First-principles data

NiCp2 adsorbed on Ni/Si-terminated NiSi(111) precovered with 1.9 (Cp) per nm², surface cell area 1.54 nm² by optB88-vdW//rev-vdW-DF2 (remark: the same calculation in rev-vdW-DF2 missed its lab check on clean surfaces) -> adsorption energy, with more negative values meaning stronger binding -1.65 eV, E_ads − E_ads(clean surface), positive if weaker 0.25 eV
bis(hexafluoroacetylacetonato)palladium adsorbed on bare Cu(111), molecular adsorption, coverage 0.67 nm⁻² by r2SCAN+rVV10 (remark: this method missed its lab check) -> E_ad (negative values indicate attraction to the surface) -2.08 eV
Zn-precovered Mo(110) (14.3 Zn per nm²) with adsorbed MoO2Cl2, surface cell area 1.12 nm² by rev-vdW-DF2 (remark: this method missed its lab check on clean surfaces) -> adsorption energy, with more negative values meaning stronger binding -1.26 eV
aniline adsorbed on Si(111), with one Cl on each top Si atom, molecular adsorption, coverage 0.87 nm⁻² by ωB97M-V//r2SCAN+rVV10 (remark: not checked against measurements) -> E_ad (negative values indicate attraction to the surface) -0.44 eV
AlMe2Cl adsorbed on β-Si3N4(0001) with 6.0 NH2 and 6.0 NH per nm², molecular adsorption, coverage 0.67 nm⁻² by RPA@PBEsol//r2SCAN+rVV10 (remark: not checked against measurements; counts from the monomer, though the vapour can be largely dimers) -> E_ad (negative values indicate attraction to the surface) -1.57 eV
Ni(MeCp)2 adsorbed on hydroxylated α-Al2O3(0001), with 15.3 bridging OH per nm², coverage 0.73 per nm², intact by ωB97M-V//r2SCAN+rVV10 (remark: not checked against measurements) -> E_ad (negative values indicate attraction to the surface) -0.88 eV
SiMe2(NMe2)2 adsorbed on fluorinated monoclinic HfO2(001), with 7.6 bridging F per nm², molecular adsorption, coverage 0.95 nm⁻² by ωB97M-V//r2SCAN+rVV10 (remark: not checked against measurements; one of several forms of this termination; the surface is metastable, as it has a lower form) -> E_ad (negative values indicate attraction to the surface) -1.46 eV
pyridine adsorbed on bare α-quartz SiO2(0001), closed by siloxane bridges, molecular adsorption, coverage 0.70 nm⁻² by RPA@PBEsol//r2SCAN+rVV10 (remark: not checked against measurements) -> E_ad (negative values indicate attraction to the surface) -0.28 eV
atomic Cl adsorbed on hydroxylated anatase TiO2(001), with 4.7 terminal OH per nm², 0.78/nm² coverage by ωB97M-V//r2SCAN+rVV10 (remark: not checked against measurements; the real surface's reconstruction is left out) -> E_ad (negative values indicate attraction to the surface) -0.33 eV, E_ad referenced to 0.5 Cl2 0.92 eV
BH2F adsorbed on the Ir(211) surface by optB88-vdW//rev-vdW-DF2 (remark: the same calculation in rev-vdW-DF2 missed its lab check; a bond is so stretched that an adsorbate may be little more than its pieces; some starts fell apart, so it may be short-lived) -> adsorption energy, with more negative values meaning stronger binding -1.20 eV, formation energy E_f with respect to gaseous BH3, HF and H2 -2.66 eV
Al(CH3CH(CH2)CH3)2(CH3CH(CH3)O) adsorbed on Al-terminated γ-TiAl(110) by optB88-vdW//rev-vdW-DF2 (remark: the same calculation in rev-vdW-DF2 missed its lab check; some starts fell apart, so it may be short-lived) -> adsorption energy, with more negative values meaning stronger binding -2.16 eV, formation energy referenced to solid Al and gas-phase CH4, H2O and H2 4.01 eV
N2O on fluorinated wurtzite ZnO(10-10), surface F density 11.9 × 10¹⁴ cm⁻², molecular adsorption, coverage 0.75 nm⁻² by ωB97M-V//r2SCAN+rVV10 (remark: not checked against measurements; the surface is metastable, as it has a lower form) -> E_ad (negative values indicate attraction to the surface) -0.38 eV